Simulation summary

Within r²SCAN+rVV10, one H₂O molecule on suspended single-layer h-BN with a tetravacancy (one N plus its three neighbors) whose 6 edge atoms are substituted with O is found to have a ZPE corr. at the pass-through TS vs. free gas of 0.132 eV.